Simulation summary

We ran RPA@r²SCAN on MgCo2AsP [I4mm] (remark: doubtful: it includes the strain energy of another functional's geometry) and found that its E_form is -0.35 eV per atom.

We ran SOGGA on LaScH2I4 [C2/m] (remark: doubtful: it includes the strain energy of another functional's geometry) and found that its E_form is -1.30 eV per atom.

When Pd5Cu2Sb [I4/mmm] is calculated with vdW-DF-cx (remark: doubtful: it includes the strain energy of another functional's geometry), the E_form is -0.27 eV per atom.

We ran r2SCAN meta-GGA on PtPdAuGa [P4mm] and found that its E_form is -0.43 eV per atom.

We ran vdW-DF-C09 on NaCuIn2Se4 [Ama2] and found that its E_form is -0.49 eV per atom.

When Rb4HfSe4 [I-42m] is calculated with DFT (PBEsol), the E_form is -1.18 eV per atom.

When SbInSeTe2 [R3m] is calculated with DFT-LDA, the E_form is -0.26 eV per atom.

We ran HSE06 hybrid DFT on InPS2Se2 [P1] and found that its E_form is -0.40 eV per atom.

When ordered Sn0.1875Ge0.75Si0.0625 [P3m1] is calculated with SCAN+rVV10, the E_form is 0.07 eV per atom.

We ran SCAN on Mg4RuAu3 [P4/mmm] (remark: doubtful: it includes the strain energy of another functional's geometry) and found that its E_form is -0.54 eV per atom.

When beta-InSe [P63/mmc] (started as P63/mmc) is calculated with optB86b-vdW (remark: doubtful: it includes the strain energy of another functional's geometry), the E_form is -0.48 eV per atom. As measured, InSe (rhombohedral, R3m) has a formation enthalpy of -118 kJ/mol, or -0.6115 eV/atom (298 K).

When Sc4Ga2O [I4/mmm] is calculated with OFR2 (remark: doubtful: it includes the strain energy of another functional's geometry), the E_form is -1.29 eV per atom.